Simulation summary

r2SCAN+rVV10 run on amorphous SiO₂ surface with 4.1 OH groups per nm², band of the Hf-N stretch of N bonded to two C and Hf (mixed with the skeletal bend at N bonded to two C and Hf; rock of CH3 bonded to N; the 3rd highest in wavenumber of 3 such; one mode per cell) at the reacting site after the step O-H* + Hf(NEtMe)4 → O-Hf(NEtMe)3* + HNEtMe, lateral cell size 1.5 nm² (remark: not checked against measurements; one small patch, and a learned potential made the glass; the product may have lower forms) finished: IR intensity per cell with the field normal to the surface = 1.0 km/mol
PBE0-D3(BJ)/SMD//B3LYP-D4 with no outer waters run on aqueous conversion of [Co(C3H4N2)2(H2O)4]²⁺ (octahedral, quartet, ligand bound by 2 ring N, protonated at ring N ×2) to [Co(C3H4N2)2(H2O)3]²⁺ (trigonal bipyramidal, quartet, ligand bound by 2 ring N, protonated at ring N ×2), balanced by liquid water; ligand, in any protonation state: imidazole (remark: not checked against measurements) finished: standard-state Gibbs free energy change (25 °C) = 12.6 kJ/mol
G₀W₀@r2SCAN + r2SCAN relaxation energies run on cubic Sc2O3 (Ia-3), interstitial Zn (remark: a lower state may be missing; the host's gap may be too narrow; not converged with the cell's size; not checked against measurements) finished: E(2+/0) - E_VBM = 4.90 eV
optB88-vdW//rev-vdW-DF2 run on the reaction acac* + CH3OH* → Hacac* + CH3O* on Pt(111), Hacac: acetylacetone (enol), acac: acetylacetonate (remark: the same calculation in rev-vdW-DF2 missed its lab check; the top lies below the separated reactants or products) finished: activation energy relative to the separately adsorbed reactants = 0.18 eV